We ran vdW-DF on the Ta-W-Ru compound TaW2Ru (space group F-43m) (remark: doubtful) and found that its average Fermi velocity is 3.827 10⁵ m/s.
We ran r2SCAN on the beryllium cadmium mercury selenide Be2Cd2HgSe5 (space group R3m) and found that its formation energy from the elements is -0.61 eV/atom.
When the Sr-La-Cu compound SrLa2Cu (space group P4mm) is calculated with PBEsol+D3(BJ), the atomic volume is 28.4 A^3/atom.
We ran HSE06 on the Mg-Pt-Al compound MgPt2Al (space group I4/mmm) and found that its atomic volume is 14.7 A^3/atom.
We ran HSE06 on the Sr-Ba-Cd compound Sr2BaCd (space group P4mm) and found that its near-Fermi-level density of states (DOS, window half-width ≈ 0.2 eV) is 1.064 states/eV per atom and its average Fermi velocity is 2.296 10⁵ m/s.
We ran PBEsol+DMFT on gamma′-Ni3Al (space group Pm-3m) (-0.8% biaxial strain in the (001) plane) and found that its computed bandgap is 0.00 eV. When unstrained Ni3Al (Cu3Au type, Pm-3m) is measured, the band gap is 0 eV (a metal, no gap).
We ran r2SCAN on the magnesium lithium gallium sulfide Mg2LiGaS4 (space group I-42m) and found that its density is 2.453 g cm⁻³, its average nearest-neighbor distance is 2.348 angstrom, its unit-cell edge length a is 5.647 angstrom, its c-axis lattice parameter is 10.76 angstrom and its avg. NN distance at the Li site (4 neighbors) is 2.467 angstrom.
When Cu3VSe3Te (space group R3m) is calculated with MS-B86bl, the hole effective mass (harmonic mean over directions) is 0.514 m_0.
We ran LDA on the La-In-Sn-Al compound La2InSn3Al4 (space group Amm2) and found that its computed bandgap is 0.00 eV.
We ran LDA on gold(I) sulfide (space group Pn-3m) (at 2 GPa) and found that its computed Eg^dir is 1.860 eV.
When Zr4InB2Se (space group P-6m2) (on the lattice of Zr4InC2Se) is calculated with PBEsol, the near-Fermi-level density of states (DOS, window half-width ≈ 0.2 eV) is 0.529 states/eV per atom.
When NaSbSe2 (space group R-3m) (+1.5% biaxial strain in the (11-20) plane) is calculated with r2SCAN, the lowest zone-centre optic mode frequency (negative when imaginary) is 31.39 cm^-1.